{"formula": "kesterite CZTSe", "sg": "#82", "case": "Ga substitutional on Sn, 1 in every 4 substituted", "xc": "DFT (r2SCAN)", "computed width of the largest electronic gap close to E_F [eV]": 0.252, "computed energy separation between the highest filled and lowest empty states [eV]": 0.000, "experiment": "undoped Cu2ZnSnSe4 (kesterite, I-4): band gap 1.0 eV (approximate value)"}
{"formula": "Ti4W", "sg": "#11", "case": "(010) slab, slab thickness = 4.6 Å", "xc": "DFT (r2SCAN)", "workfunction [eV]": 4.36}
{"formula": "NbOI3", "sg": "C2", "case": "Br substituting for I (site 3 of 3), 8.33% Br", "xc": "DSH", "remark": "doubtful: the k-mesh, or the interpolation on it, may be too coarse", "computed width of the largest electronic gap close to E_F [eV]": 1.910, "computed energy separation between the highest filled and lowest empty states [eV]": 1.910}
{"formula": "Hf3Sc3Ru4Ga2", "sg": "#139", "xc": "PET-OMAD-S (machine-learned potential)", "shear sound speed (polycrystalline) [km s⁻¹]": 2.708, "elastic Debye temperature θ_D [K]": 350.4}